monoclinic PdSBr [C2/m, monoclinic], +1.5% biaxial strain in the (001) plane by HSE12 => calculated direct band gap 2.107 eV
Zr2Si [I4/mcm], +2.4% uniaxial strain along [110], other dimensions held by vdW-DF-C09 => calculated band gap 0.00 eV; vs measured: unstrained Zr2Si (tetragonal, I4/mcm): band gap = 0 eV (metallic, no gap)
triclinic As4SO7 [P-1, triclinic], at 4.5 GPa by SOGGA (remark: doubtful) => direction-averaged hole mass m_h (harmonic mean) 1.028 m_e
orthorhombic PtCuAl2 [Cmme, orthorhombic] by PET-OMat-S (machine-learned potential) => E_f -0.63 eV per atom
CaPbMo2O8 [I-4] by SevenNet-l3i5 (machine-learned potential) => incompressibility 65 GPa
FeSbSe [P21/c], +1.2% biaxial strain in the (001) plane by DFT-r2SCAN => first-shell Fe bond distance (max.) 2.811 Å, strain along the (001) plane normal -0.469 %
rhombohedral InAlO3 [R3c, rhombohedral], -0.5% biaxial strain in the (0001) plane by optB88-vdW => m_e* 0.31 m_e
MgAg2SnTe4 [Ama2] by DFT-r2SCAN => ΔE relative to the I-4 configuration 6.352 meV/atom